Simulation summary

According to TM, PtSSe (P2/m, No. 10) (remark: doubtful: it includes the strain energy of another functional's geometry) has a ΔH_mix relative to PtS2 (R-3m) and PtSe2 (R-3m) of 3.813 meV/atom.